Calculated properties

An O atom (of a hydroxyl; neighbours Ga at 1.93 Å (which has 4 O), Ga at 1.95 Å (5 O); H at 0.978 Å; 0.98 Å from the defect) at interstitial H (charge +1; as a hydroxyl; nearest metals Ga at 2.4 Å, Ga at 2.5 Å, Zn at 2.7 Å, Ga at 3.0 Å and Ga at 3.1 Å) in non-crystalline InGaZnO₄ was studied in r2SCAN (remark: not checked against measurements; a learned potential made the glass; without the cell's charged background, about 0.2 eV higher per unit of positive charge; with the core hole its sign may differ), where its ΔEB(O 1s, initial state) with respect to the pristine-film O average equals 1.47 eV and its initial-state oxygen 1s core-electron binding energy minus that of the same atom without the defect equals 1.74 eV. The band of the Hf-Cl stretch of Cl bonded to Hf and Ru (2 modes per cell) at the reacting site after the step HfCl4 → HfCl3* + Cl* on pristine Ru(0001) (1.0 nm² surface cell) was studied in rev-vdW-DF2 (remark: the product may have lower forms), where its d_avg of the bonds involved in the stretching mode equals 2.411 Å.